{"formula": "O-vacancy–F complex near the interface of non-crystalline Al2O3 on SnO(001)", "case": "depth in SnO = 2.7 Å, relative to interface 1", "xc": "HISS", "remark": "one site in one model; shallow levels aren't counted", "stable charge state across the SnO band gap [e]": 1}